Simulation summary

We ran DFT (PBEsol) on a (11-20) slab of rhombohedral Ca2NH [R-3m, no. 166] (14.1-Å-thick slab) and found that its electron affinity (EA) is 1.5 eV.
When a (11-20) slab of rhombohedral MnLa2MgO6 [R-3, no. 148] (5.5-Å-thick slab) is calculated with DFT (PBEsol), the electron affinity (EA) is 4.4 eV.
When I_Br (next to 3 Mn) in a sheet of Mn2PbBr6 (1 out of 18) is calculated with HSE03, the electron affinity (EA) is 3.2 eV.
When a (11-20) slab of trigonal Al3InAs4 [P3m1, no. 156] (6.1-Å-thick slab) is calculated with N12-SX, the electron affinity (EA) is 4.1 eV.
We ran HSE06 hybrid DFT on the (11-20) surface of MgCd4S5 [R3m] (4.1 Å film) and found that its electron affinity (EA) is 3.4 eV.
We ran TPSS on a two-dimensional structure of monoclinic MoWSTe3 [P2_1/m, no. 11] (1-layer slab) (remark: doubtful) and found that its electron affinity (EA) is 4.0 eV.
We ran WC on a (11-20) slab of rhombohedral Hg3MgSeTe3 [R3m, no. 160] (9.1-Å-thick slab) and found that its electron affinity (EA) is 4.1 eV.
When neutral Mn_Ca in a sheet of MnCa2Br6 (27-atom host supercell) is calculated with DFT-LDA, the electron affinity (EA) is 4.6 eV.